Ge dangling bond (backed by two Ge and one Si) with added OH near the interface of SiO2 on relaxed Si0.25Ge0.75(001), 0.5 Å from interface 2 on the Si0.25Ge0.75 side; r2SCAN (remark: one site in one model; a metastable level in HSE06; a lower structure may be missing; the passivant doesn't stay bonded at the defect; the defect moves or rebonds away from this site; its rebonding leaves an atom further out short of a bond; its depth differs with its charge; the same calculation in HSE06 missed its lab check); thermodynamic charge transition level ε(-1/-2) referenced to the Si0.25Ge0.75 valence band maximum 0.44 eV